TASK predicts that Ba2GaTaO6 in #225 (remark: doubtful) has a reciprocal of the direction-averaged inverse hole effective mass of 1.321 m_0.